## the reaction Rh(EtCp)* + O* → Rh(cyclo[C(CHCH3)CHCHCHCH])* + OH* on Rh(100)
harmonic transition-state theory on rev-vdW-DF2 results
remark: this method missed its lab check on barriers; the barrier may be too low, as DFT didn't follow the whole path
log10 of the forward rate coefficient in s⁻¹ per surface site at 200 °C, for unit coverages of the reactants: 4.1
log10 of the forward rate coefficient in s⁻¹ per surface site at 300 °C, for unit coverages of the reactants: 5.6
log10 of the forward rate coefficient in s⁻¹ per surface site at 400 °C, for unit coverages of the reactants: 6.6

## the reaction Co(tmeda)Cl2* + O* → Co(CH3N(CH3)CH2CHN(CH3)CH3)Cl2* + OH* on Co(0001), tmeda: tetramethylethylenediamine
harmonic transition-state theory on RPBE//rev-vdW-DF2 results
remark: a bond is so stretched that an adsorbate may be little more than its pieces; the barrier may be far too high, as the path may not begin at the reactant's lowest pose; further bonds break past the saddle
log10 of the forward rate coefficient in s⁻¹ per surface site at 200 °C, for unit coverages of the reactants: -9.7
log10 of the forward rate coefficient in s⁻¹ per surface site at 300 °C, for unit coverages of the reactants: -5.4
log10 of the forward rate coefficient in s⁻¹ per surface site at 400 °C, for unit coverages of the reactants: -2.4

## reaction Pt(CH3)3(Cp)* → Pt(CH3)3* + (Cp)* on Si-terminated PtSi(011) (axes b < a < c) precovered with 15.8 Si per nm², surface cell area 1.58 nm²
harmonic transition-state theory on optB88-vdW//rev-vdW-DF2 results
remark: the same calculation in rev-vdW-DF2 missed its lab check on clean surfaces' barriers; the search may have missed a lower arrangement of the layer; DFT didn't follow the whole path; may be too fast, as any rise to the separated fragments isn't counted
log10 of the forward rate constant in s⁻¹ at 200 °C: 8.2
log10 of the forward rate constant in s⁻¹ at 300 °C: 8.9
log10 of the forward rate constant in s⁻¹ at 400 °C: 9.3
log10 of the reaction probability per gas-surface collision at 300 °C: -2.7

## Al(dmap)(CH3)* → Al(CH3)* + dmap* step on the aluminum-terminated NiAl(100) surface, dmap: 1-dimethylamino-2-propoxide
harmonic transition-state theory on RPBE//rev-vdW-DF2 results
remark: the barrier may be far too high, as the path may not begin at the reactant's lowest pose; DFT didn't follow the whole path
log10 of the forward rate constant in s⁻¹ at 200 °C: 6.8
log10 of the forward rate constant in s⁻¹ at 300 °C: 7.9
log10 of the forward rate constant in s⁻¹ at 400 °C: 8.7
log10 of the reverse rate constant in s⁻¹ at 300 °C, per site at unit coverages: 2.3